{"compound": "θ-Al₂O₃", "system": "Al vacancy, q = +1, S = 1, 4-coordinate Al site, mean Al–O distance 1.77 Å, near-C1 symmetry", "method": "r2SCAN on HSE06 geometries", "remark": "the state is in doubt", "integrated spin density summed over all Al sites [electrons]": -0.02, "integrated spin density summed over all O sites [electrons]": 2.02}